DFT results

According to DFT-PBEsol, MgZnO2 (P3m1) (-0.75% biaxial strain in the (0001) plane) has a strain energy of 0.927 meV per atom and an average in-plane normal stress (+ tensile, − compressive) of -1.550 GPa.

According to DFT-PBE, orthorhombic O5TiW (Pmm2, no. 25) (+1.6% uniaxial strain along [010]) has a strain energy of 2.030 meV per atom and a uniaxial stress σ (positive in tension) of 3.228 GPa.

At the PET-MAD-S 1.6 (machine-learned potential) level, monoclinic InN4ScY2 (C2/m, no. 12) (+2% biaxial strain in the (100) plane) shows a strain energy of 12.23 meV per atom and an average in-plane normal stress (+ tensile, − compressive) of 7.148 GPa.

According to DFT-PBEsol, monoclinic Ge3N8Si3 (Pm, no. 6) (+0.75% biaxial strain in the (010) plane) (remark: doubtful) has a strain energy of 1.596 meV per atom.

At the PET-OMat-S (machine-learned potential) level, tetragonal NbO6Sr2Ti (P4/mmm, no. 123) (-1% biaxial strain in the (001) plane) shows a strain energy of 2.971 meV per atom and an average in-plane normal stress (+ tensile, − compressive) of -3.753 GPa.

According to DFT-PBE, tetragonal ISe8Ta2 (I422, no. 97) (-1.6% biaxial strain in the (001) plane) has a strain energy of 2.506 meV per atom and an average in-plane normal stress (+ tensile, − compressive) of -0.701 GPa.

According to MACE-MPA-0 (machine-learned potential), orthorhombic GeSi3Sn2 (Imm2, no. 44) (-2% biaxial strain in the (001) plane) has a strain energy of 4.581 meV per atom and an average in-plane normal stress (+ tensile, − compressive) of -1.479 GPa.

According to GFN1-xTB (tight binding), orthorhombic Co2NiRuSi8 (Cmmm, no. 65) (+2% biaxial strain in the (001) plane, other dimensions held) (remark: doubtful: it relaxed to a cell whose proportions differ from the given one's by over 8%) has a strain energy of 10.21 meV per atom and an average in-plane normal stress (+ tensile, − compressive) of 5.234 GPa.

According to PET-OMAD-S (machine-learned potential), orthorhombic ClHLi2O (Pnma, no. 62) (+1.2% biaxial strain in the (001) plane) has a strain energy of 0.505 meV per atom and an average in-plane normal stress (+ tensile, − compressive) of 0.414 GPa.

At the DFT-PBEsol level, monoclinic LaO9Ta3 (C2/m, no. 12) (-0.8% uniaxial strain along [001]) shows a strain energy of 0.544 meV per atom and a uniaxial stress σ (positive in tension) of -1.407 GPa.

At the MEAM (force field) level, aluminium nitride (+3.38% shear strain between [1-100] and [0001]) shows a strain energy of 2.544 meV per atom and a stress in shear of 2.291 GPa.

At the DFT-PBE level, monoclinic GeO12Si4Sn (C2, no. 5) (+2% biaxial strain in the (001) plane, other dimensions held) shows a strain energy of 2.428 meV per atom and an average in-plane normal stress (+ tensile, − compressive) of 1.711 GPa.

According to PBE+D3(BJ), Zr2Sn3Se10 (C2/m) (+1% biaxial strain in the (100) plane) has a strain energy of 1.251 meV per atom and an average in-plane normal stress (+ tensile, − compressive) of 0.828 GPa.

At the DFT-r2SCAN level, rhombohedral Ge3Si (R-3m, no. 166) (+1% biaxial strain in the (0001) plane) shows a strain energy of 2.677 meV per atom and an average in-plane normal stress (+ tensile, − compressive) of 1.896 GPa.

According to CHGNet 0.3.0 (machine-learned potential), trigonal Cu4Ga3InO8 (P-3m1, no. 164) (+1.5% shear strain between [11-20] and [0001]) has a strain energy of 0.137 meV per atom and a stress in shear of 0.248 GPa.

According to DFT-PBE, NaLiSiH6 (F-43m) (+1% uniaxial strain along [111], other dimensions held) has a strain energy of 0.082 meV per atom and a uniaxial stress σ (positive in tension) of 0.579 GPa.